## bixbyite In2O3 in Ia-3, fluorine–molybdenum complex (F_i–Mo_In), charge 0, spin 1, on the In site with 6 O at a mean 2.19 Å, about C1 symmetry, nucleus: In with 6 O at 2.13 to 2.23 Å, 3.4 Å from the atom with the most spin
DD-PBE0 on HSE06 geometries results
remark: the isotropic part lacks core polarization
indium-115 isotropic HFC constant: 94.1 MHz
¹¹⁵In anisotropic HF coupling A_aniso (A∥ = A_iso + 2A_aniso): 1.75 MHz

## zinc-blende InP in F-43m, In on P's site, charge -1, spin 1/2, about Cs symmetry, nucleus: In with 3 P at 2.58 Å and 1 In at 2.63 Å, 2.63 Å from the atom with the most spin
DD-PBE0 on HSE06 geometries results
remark: the isotropic part lacks core polarization
indium-115 isotropic HFC constant: -111 MHz
¹¹⁵In anisotropic HF coupling A_aniso (A∥ = A_iso + 2A_aniso): -0.65 MHz

## InGaZnO4 in P2/m, manganese atom occupying a gallium lattice site (Mn_Ga), Ga and Zn ordered in rows, charge -1, spin 5/2, about Cs symmetry, nucleus: In with 6 O at 2.15 to 2.22 Å, 3.63 Å from the atom with the most spin, mean of 2 alike
HSE results
remark: the isotropic part lacks core polarization
indium-115 isotropic HFC constant: 10.1 MHz
¹¹⁵In anisotropic HF coupling A_aniso (A∥ = A_iso + 2A_aniso): 0.47 MHz